crystal, case, method, remark, "depth of the Fermi level below the VBM (pristine host, same hole density, compensating jellium) [eV]"
3C-SiC (F-43m) containing 3.0×10²¹ cm⁻³ of substitutional B_Si (6.25% of the Si sublattice), "periodic neutral impurities, r2SCAN lattice of the undoped host, spin-orbit coupling neglected", HSE06 on r2SCAN geometries, not checked against measurements, 0.294